the reaction TiI4(g) + 3 SiH3CH3(g) → TiSi2(s) + SiI4(g) + 3 H2(g) + 3 CH4(g) was studied in RPBE//rev-vdW-DF2 (remark: this method missed its lab check, putting depositions too far uphill), where its reaction energy (electronic) equals -0.49 eV, its reaction free energy ΔG(T = 200 °C, pi = 1 bar for each gas) equals -1.69 eV, its reaction free energy ΔG(T = 300 °C, pi = 1 bar for each gas) equals -1.94 eV and its reaction free energy ΔG(T = 400 °C, pi = 1 bar for each gas) equals -2.20 eV.
the reaction MoI4(g) + NH3(g) → MoN(s) + 3/2 H2(g) + 2 I2(g) was studied in rev-vdW-DF2 (remark: this method missed its lab check, putting depositions too far uphill), where its reaction energy (electronic) equals 0.68 eV, its reaction free energy ΔG(T = 200 °C, pi = 1 bar for each gas) equals -0.24 eV, its reaction free energy ΔG(T = 300 °C, pi = 1 bar for each gas) equals -0.36 eV and its reaction free energy ΔG(T = 400 °C, pi = 1 bar for each gas) equals -0.48 eV.